{"compound": "near-interface Si dangling bond (back bonds: 2 Si, 1 O) in HfO2 on Si(001)", "system": "0.4 Å into the Si from interface 1, the upper (001) face of Si against HfO2, total charge 0, reaction: Si• + HCl → Si-Cl + H", "method": "LC-ωPBE", "remark": "one path at one site in one model; the released atom ends up bonded, not free; an end point may not be fully relaxed; the path dips below its start; not checked against measurements", "initial-state energy relative to the isolated neutral dangling bond and gas-phase HCl [eV]": 1.26}
{"compound": "near-interface Ge dangling-bond defect backed by one Ge and two Si at SiO2 on relaxed Si0.5Ge0.5(001)", "system": "0.5 Å into the Si0.5Ge0.5 from interface 2, total charge 0, reaction: Ge• + HCl → Ge-Cl + H", "method": "LC-ωPBE", "remark": "one path at one site in one model; the released atom ends up bonded, not free; not checked against measurements", "initial-state energy relative to the isolated neutral dangling bond and gas-phase HCl [eV]": 0.79, "EFS − E(DB⁰) − E(HCl, gas) [eV]": 0.21}
{"compound": "a Si dangling bond (backed by three C) near the interface of nitrided SiO2 on the polar faces of 4H-SiC", "system": "0.7 Å into the 4H-SiC from interface 1, the Si face, (0001), of 4H-SiC against nitrided SiO2, total charge 0, reaction: Si• + HCl → Si-Cl + H", "method": "RPBE", "remark": "one path at one site in one model; not checked against measurements", "initial-state energy relative to the isolated neutral dangling bond and gas-phase HCl [eV]": 1.44, "TS energy referenced to the separated reactants, neutral dangling bond and gas-phase HCl [eV]": 1.71, "EFS − E(DB⁰) − E(HCl, gas) [eV]": 1.32, "reaction energy for infinitely separated reactants and products [eV]": 0.96}
{"compound": "silicon dangling bond with two O back-bonds and one Si back-bond near the SiO2/Si(111) interface", "system": "1.4 Å into the amorphous SiO2 from interface 1, total charge 0, reaction: Si• + HCl → Si-Cl + H", "method": "r²SCAN", "remark": "one path at one site in one model; the released atom ends up bonded, not free; the start was held apart, and is no minimum; the path dips below its start; not checked against measurements", "initial-state energy relative to the isolated neutral dangling bond and gas-phase HCl [eV]": 0.32}
{"compound": "Ge3≡Ge• dangling bond near the GeO2/Ge(001) interface", "system": "0.9 Å into the Ge from interface 1, total charge 0, reaction: Ge• + HCl → Ge-Cl + H", "method": "r2SCAN+rVV10", "remark": "one path at one site in one model; an end point may not be fully relaxed; may include a change elsewhere in the stack; not checked against measurements", "initial-state energy relative to the isolated neutral dangling bond and gas-phase HCl [eV]": 0.08, "TS energy referenced to the separated reactants, neutral dangling bond and gas-phase HCl [eV]": 1.56, "EFS − E(DB⁰) − E(HCl, gas) [eV]": 1.29, "reaction energy for infinitely separated reactants and products [eV]": 1.46}
{"compound": "near-interface Si dangling bond (back bonds: 2 Si, 1 O) in HfSiO4 on Si(001)", "system": "0.6 Å into the Si from interface 2, the lower (001) face of Si against HfSiO4, total charge 0, reaction: Si• + HCl → Si-Cl + H", "method": "HISS", "remark": "one path at one site in one model; the released atom ends up bonded, not free; an end point may not be fully relaxed; not checked against measurements", "initial-state energy relative to the isolated neutral dangling bond and gas-phase HCl [eV]": 0.79}